Simulation summary

r2SCAN gives the (100) surface of Al (Fm-3m) (ending in Al over Al) a direction-averaged surface stress (tensile positive) of 0.8 N/m. r2SCAN+rVV10 predicts that Bi2 Pd2 Sr1(101) (P4/nmm) (Sr-terminated, with PdBi beneath) has a direction-averaged surface stress (tensile positive) of 1.1 N/m. r2SCAN gives Ca2 Mn1 Pt3(10$\bar{1}$1) (R$\bar{3}$m) (terminated by a half layer of Pt, with Ca beneath) a direction-averaged surface stress (tensile positive) of 1.6 N/m. r2SCAN+rVV10 gives C$_{2}$H$_{20}$CuLi$_{2}$N$_{6}$O$_{22}$P$_{6}$(100) (P$\bar{1}$) (H$_{2}$O-terminated, with O beneath) a direction-averaged surface stress (tensile positive) of 0.0 N/m.